{"compound": "magnesia", "system": "vacancy-Ti pair (V(O)–Ti(Mg)), charge +1, spin 1/2, about C2v symmetry, nucleus: Mg with 5 O at 2.06 to 2.10 Å, 4.23 Å from the atom with the most spin", "method": "HSE", "remark": "the isotropic part lacks core polarization", "²⁵Mg Fermi contact term a_iso [MHz]": 3.12, "²⁵Mg axial hyperfine parameter b (A∥ = a + 2b) [MHz]": 0.17}
{"compound": "4H-carborundum", "space_group": "P63mc, #186", "system": "Mg-B pair (Mg(Si)–B(Si)), 4H polytype, charge +1, spin 1, on the quasi-cubic site of Si and the quasi-cubic site of Si, about C1 symmetry, nucleus: Mg with 4 C at 2.15 to 2.29 Å, part of the defect, 2.15 Å from the atom with the most spin", "method": "DD-PBE0 on HSE06 geometries", "remark": "the isotropic part lacks core polarization", "²⁵Mg Fermi contact term a_iso [MHz]": 12.0, "²⁵Mg axial hyperfine parameter b (A∥ = a + 2b) [MHz]": 1.26}
{"compound": "aluminium nitride", "system": "Y-Mg pair (Y(Al)–Mg(Al)), charge +1, spin 1, about C1 symmetry, nucleus: Mg with 4 N at 1.96 to 2.11 Å, part of the defect, 2.1 Å from the atom with the most spin", "method": "DD-PBE0 on HSE06 geometries", "remark": "the isotropic part lacks core polarization", "²⁵Mg Fermi contact term a_iso [MHz]": 3.65, "²⁵Mg axial hyperfine parameter b (A∥ = a + 2b) [MHz]": -1.32}
{"compound": "carbon", "space_group": "Fd-3m, #227", "system": "O-Mg pair (O(C)–Mg(C)), charge +1, spin 3/2, about Cs symmetry, nucleus: Mg with 1 O at 1.72 Å and 10 C at 1.87 to 2.58 Å, part of the defect, 2.35 Å from the atom with the most spin", "method": "r2SCAN on HSE06 geometries", "remark": "the ground state is unsure; the isotropic part lacks core polarization", "²⁵Mg Fermi contact term a_iso [MHz]": 4.75, "²⁵Mg axial hyperfine parameter b (A∥ = a + 2b) [MHz]": 1.46}
{"compound": "beta-Ga2O3", "space_group": "C2/m", "system": "Mg on Ga's site next to Mg on Ga's site, charge +1, spin 3/2, on the Ga site with 6 O at a mean 2.00 Å and the Ga site with 6 O at a mean 2.00 Å, about C1 symmetry, nucleus: Mg with 6 O at 2.01 to 2.15 Å, part of the defect, 3.58 Å from the atom with the most spin", "method": "DD-PBE0 on HSE06 geometries", "remark": "the isotropic part lacks core polarization", "²⁵Mg Fermi contact term a_iso [MHz]": 0.58, "²⁵Mg axial hyperfine parameter b (A∥ = a + 2b) [MHz]": -0.07}
{"compound": "monoclinic ZrO2", "space_group": "P21/c", "system": "Cl on O's site next to Mg on Zr's site, charge 0, spin 1/2, on the O site with 3 Zr at a mean 2.09 Å, about C1 symmetry, nucleus: Mg with 5 O at 1.95 to 2.45 Å and 1 Cl at 2.34 Å, part of the defect, 2.33 Å from the atom with the most spin", "method": "PBEsol on HSE06 geometries", "remark": "this charge is never the stable one; the isotropic part lacks core polarization", "²⁵Mg Fermi contact term a_iso [MHz]": 1.01, "²⁵Mg axial hyperfine parameter b (A∥ = a + 2b) [MHz]": -0.18}
{"compound": "polar orthorhombic hafnium dioxide", "space_group": "Pca21, #29", "system": "Mg-Mg pair (Mg(Hf)–Mg(Hf)), charge -1, spin 1/2, about C1 symmetry, nucleus: Mg with 6 O at 2.05 to 2.30 Å, part of the defect, 3.19 Å from the atom with the most spin", "method": "DD-PBE0 on HSE06 geometries", "remark": "this charge is never the stable one; the electron may be partly the host's own; the isotropic part lacks core polarization", "²⁵Mg Fermi contact term a_iso [MHz]": -0.97, "²⁵Mg axial hyperfine parameter b (A∥ = a + 2b) [MHz]": -0.53}
{"compound": "alpha-aluminium oxide", "space_group": "R-3c, #167", "system": "Mg-C pair (Mg(Al)–C(Al)), charge +3, spin 3/2, about C1 symmetry, nucleus: Mg with 6 O at 1.94 to 2.11 Å, part of the defect, 3.57 Å from the atom with the most spin", "method": "PBEsol on HSE06 geometries", "remark": "the ground state is unsure; the isotropic part lacks core polarization", "²⁵Mg Fermi contact term a_iso [MHz]": -0.10, "²⁵Mg axial hyperfine parameter b (A∥ = a + 2b) [MHz]": -0.04}
{"compound": "rutile titania", "space_group": "P42/mnm, #136", "system": "Mg-F pair (Mg(Ti)–F(O)), charge 0, spin 1/2, about C1 symmetry, nucleus: Mg with 1 F at 2.01 Å and 5 O at 2.02 to 2.06 Å, part of the defect, 2.06 Å from the atom with the most spin", "method": "PBEsol on HSE06 geometries", "remark": "this charge is never the stable one; the isotropic part lacks core polarization", "²⁵Mg Fermi contact term a_iso [MHz]": 2.02, "²⁵Mg axial hyperfine parameter b (A∥ = a + 2b) [MHz]": -0.19}